According to r²SCAN, Hf4Zr3N8 [C2/m] has a r2SCAN plasma frequency of 6.02 eV, a 300 K resistivity of 8-nm-wide square nanowires calculated with the r²SCAN functional of 26.5 micro-ohm cm, an electrical resistivity due to phonon scattering at 77 K, calculated with Ziman's formula and the r2SCAN functional of 1.88 micro-ohm cm, a τ_Drude (300 K, r2SCAN) of 6.9 fs, a phonon-limited temperature coefficient of resistivity α (r2SCAN, 300 K) of 0.439 % per K and a ratio of the largest to the smallest principal resistivity calculated with r2SCAN of 1.07. According to the bands' velocities (r2SCAN, with PBEsol's spin-orbit correction), Li5Sn2 [R-3m] has a r2SCAN plasma frequency of 4.16 eV. At the r²SCAN level, LaNi4Zn8 [I4/mmm] shows a r2SCAN plasma frequency of 4.63 eV, a 300 K resistivity of 8-nm-wide square nanowires calculated with the r²SCAN functional of 31.8 micro-ohm cm, a phonon-limited electrical resistivity at 77 K from the Ziman formula of 4.82 micro-ohm cm, a τ_Drude (300 K, r2SCAN) of 8.6 fs, a phonon-limited temperature coefficient of resistivity α (r2SCAN, 300 K) of 0.353 % per K and a ratio of the largest to the smallest principal resistivity calculated with r2SCAN of 2.34. At the r²SCAN level, Y4Se3 [Cmmm] shows a r2SCAN plasma frequency of 2.98 eV, a 300 K resistivity of 8-nm-wide square nanowires calculated with the r²SCAN functional of 83.3 micro-ohm cm, an electrical resistivity due to phonon scattering at 77 K, calculated with Ziman's formula and the r2SCAN functional of 13.09 micro-ohm cm, a τ_Drude (300 K, r2SCAN) of 8.0 fs, a phonon-limited temperature coefficient of resistivity α (r2SCAN, 300 K) of 0.350 % per K and a ratio of the largest to the smallest principal resistivity calculated with r2SCAN of 1.19. At the r²SCAN level, Na2Pd4Ga3 [Cmce] shows a r2SCAN plasma frequency of 3.70 eV, a 300 K resistivity of 8-nm-wide square nanowires calculated with the r²SCAN functional of 38.3 micro-ohm cm, an electrical resistivity due to phonon scattering at 77 K, calculated with Ziman's formula and the r2SCAN functional of 5.22 micro-ohm cm, a τ_Drude (300 K, r2SCAN) of 13.3 fs, a phonon-limited temperature coefficient of resistivity α (r2SCAN, 300 K) of 0.349 % per K and a ratio of the resistivity along the least conductive direction to that along the most conductive of 2.03. At the the bands' velocities (r2SCAN, with PBEsol's spin-orbit correction) level, PdAuTl2 [P-3m1] shows a r2SCAN plasma frequency of 6.33 eV. According to r²SCAN, ZrNbN [P4/nmm] has a r2SCAN plasma frequency of 4.86 eV, a 300 K resistivity of 8-nm-wide square nanowires calculated with the r²SCAN functional of 33.3 micro-ohm cm, an electrical resistivity due to phonon scattering at 77 K, calculated with Ziman's formula and the r2SCAN functional of 2.54 micro-ohm cm, a τ_Drude (300 K, r2SCAN) of 8.5 fs, a temperature coefficient of the phonon-limited resistivity at 300 K of 0.412 % per K and a ratio of the largest to the smallest principal resistivity calculated with r2SCAN of 1.49. At the r²SCAN level, FeB-type TiB shows a r2SCAN plasma frequency of 4.48 eV, a 300 K resistivity of 8-nm-wide square nanowires calculated with the r²SCAN functional of 14.8 micro-ohm cm, an electrical resistivity due to phonon scattering at 77 K, calculated with Ziman's formula and the r2SCAN functional of 0.73 micro-ohm cm, a τ_Drude (300 K, r2SCAN) of 15.5 fs, a phonon-limited temperature coefficient of resistivity α (r2SCAN, 300 K) of 0.467 % per K and a ratio of the resistivity along the least conductive direction to that along the most conductive of 2.56. At the the bands' velocities (r2SCAN, with PBEsol's spin-orbit correction) level, CaZr2Ir2 [I4/mmm] (spin-orbit: if heavy) shows a r2SCAN plasma frequency of 3.38 eV. At the r²SCAN level, DyPtSi [Pnma] shows a r2SCAN plasma frequency of 4.17 eV, a 300 K resistivity of 8-nm-wide square nanowires calculated with the r²SCAN functional of 34.4 micro-ohm cm, an electrical resistivity due to phonon scattering at 77 K, calculated with Ziman's formula and the r2SCAN functional of 6.28 micro-ohm cm, a τ_Drude (300 K, r2SCAN) of 8.2 fs, a temperature coefficient of the phonon-limited resistivity at 300 K of 0.357 % per K and a ratio of the largest to the smallest principal resistivity calculated with r2SCAN of 2.20. At the the bands' velocities (r2SCAN, with PBEsol's spin-orbit correction) level, NiIrP [F-43m] shows a r2SCAN plasma frequency of 5.70 eV. According to r²SCAN, Pr2ZnSb4 [P-4m2] has a r2SCAN plasma frequency of 4.63 eV, a 300 K resistivity of 8-nm-wide square nanowires calculated with the r²SCAN functional of 45.2 micro-ohm cm, an electrical resistivity due to phonon scattering at 77 K, calculated with Ziman's formula and the r2SCAN functional of 6.92 micro-ohm cm, a Drude scattering time τ at 300 K of 6.8 fs, a phonon-limited temperature coefficient of resistivity α (r2SCAN, 300 K) of 0.345 % per K and a ratio of the largest to the smallest principal resistivity calculated with r2SCAN of 6.22. According to the bands' velocities (r2SCAN, with PBEsol's spin-orbit correction), BaLaPb [I4/mmm] has a r2SCAN plasma frequency of 1.66 eV. According to r²SCAN, Ho2Sc3Se6 [C2/m] has a r2SCAN plasma frequency of 4.00 eV, a 300 K resistivity of 8-nm-wide square nanowires calculated with the r²SCAN functional of 53.9 micro-ohm cm, an electrical resistivity due to phonon scattering at 77 K, calculated with Ziman's formula and the r2SCAN functional of 5.50 micro-ohm cm, a τ_Drude (300 K, r2SCAN) of 8.9 fs, a phonon-limited temperature coefficient of resistivity α (r2SCAN, 300 K) of 0.360 % per K and a ratio of the largest to the smallest principal resistivity calculated with r2SCAN of 1.38. According to the bands' velocities (r2SCAN, with PBEsol's spin-orbit correction), LaIrGeSi2 [I4mm] has a r2SCAN plasma frequency of 3.52 eV. At the r²SCAN level, NiPdTe [Pnma] shows a r2SCAN plasma frequency of 3.66 eV, a 300 K resistivity of 8-nm-wide square nanowires calculated with the r²SCAN functional of 33.3 micro-ohm cm, an electrical resistivity due to phonon scattering at 77 K, calculated with Ziman's formula and the r2SCAN functional of 5.39 micro-ohm cm, a Drude scattering time τ at 300 K of 13.12 fs, a phonon-limited temperature coefficient of resistivity α (r2SCAN, 300 K) of 0.349 % per K and a ratio of the largest to the smallest principal resistivity calculated with r2SCAN of 1.87. According to r²SCAN, Co2Si-type Ni2Ge has a r2SCAN plasma frequency of 4.17 eV, a 300 K resistivity of 8-nm-wide square nanowires calculated with the r²SCAN functional of 33.7 micro-ohm cm, an electrical resistivity due to phonon scattering at 77 K, calculated with Ziman's formula and the r2SCAN functional of 3.78 micro-ohm cm, a τ_Drude (300 K, r2SCAN) of 12.6 fs, a phonon-limited temperature coefficient of resistivity α (r2SCAN, 300 K) of 0.358 % per K and a ratio of the largest to the smallest principal resistivity calculated with r2SCAN of 1.17. At the r²SCAN level, CoPdAs4 [P2/m] shows a r2SCAN plasma frequency of 3.29 eV, a 300 K resistivity of 8-nm-wide square nanowires calculated with the r²SCAN functional of 41.9 micro-ohm cm, an electrical resistivity due to phonon scattering at 77 K, calculated with Ziman's formula and the r2SCAN functional of 5.93 micro-ohm cm, a τ_Drude (300 K, r2SCAN) of 11.9 fs, a temperature coefficient of the phonon-limited resistivity at 300 K of 0.364 % per K and a ratio of the largest to the smallest principal resistivity calculated with r2SCAN of 2.55. According to r²SCAN, Dy4S3 [R-3m] has a r2SCAN plasma frequency of 2.63 eV, a 300 K resistivity of 8-nm-wide square nanowires calculated with the r²SCAN functional of 71.6 micro-ohm cm, an electrical resistivity due to phonon scattering at 77 K, calculated with Ziman's formula and the r2SCAN functional of 9.73 micro-ohm cm, a Drude scattering time τ at 300 K of 13.7 fs, a phonon-limited temperature coefficient of resistivity α (r2SCAN, 300 K) of 0.355 % per K and a ratio of the largest to the smallest principal resistivity calculated with r2SCAN of 2.21. According to r²SCAN, ScZr6N8 [Fm-3m] has a r2SCAN plasma frequency of 5.44 eV, a 300 K resistivity of 8-nm-wide square nanowires calculated with the r²SCAN functional of 28.3 micro-ohm cm, an electrical resistivity due to phonon scattering at 77 K, calculated with Ziman's formula and the r2SCAN functional of 1.25 micro-ohm cm, a Drude scattering time τ at 300 K of 9.1 fs, a phonon-limited temperature coefficient of resistivity α (r2SCAN, 300 K) of 0.464 % per K and a ratio of the largest to the smallest principal resistivity calculated with r2SCAN of 1.00. At the r²SCAN level, SrCd [Pm-3m] shows a r2SCAN plasma frequency of 5.19 eV, a 300 K resistivity of 8-nm-wide square nanowires calculated with the r²SCAN functional of 29.5 micro-ohm cm, a phonon-limited electrical resistivity at 77 K from the Ziman formula of 4.50 micro-ohm cm, a τ_Drude (300 K, r2SCAN) of 9.2 fs, a phonon-limited temperature coefficient of resistivity α (r2SCAN, 300 K) of 0.339 % per K and a ratio of the largest to the smallest principal resistivity calculated with r2SCAN of 1.00. According to r²SCAN, Y6IrS5 [C2/m] has a r2SCAN plasma frequency of 2.33 eV, a 300 K resistivity of 8-nm-wide square nanowires calculated with the r²SCAN functional of 130.4 micro-ohm cm, a phonon-limited electrical resistivity at 77 K from the Ziman formula of 19.18 micro-ohm cm, a τ_Drude (300 K, r2SCAN) of 7.7 fs, a phonon-limited temperature coefficient of resistivity α (r2SCAN, 300 K) of 0.360 % per K and a ratio of the largest to the smallest principal resistivity calculated with r2SCAN of 1.45. At the the bands' velocities (r2SCAN, with PBEsol's spin-orbit correction) level, CePd5Ag2 [I4/mmm] shows a r2SCAN plasma frequency of 1.85 eV. According to the bands' velocities (r2SCAN, with PBEsol's spin-orbit correction), ReOs3Si4 [R3] has a r2SCAN plasma frequency of 2.26 eV.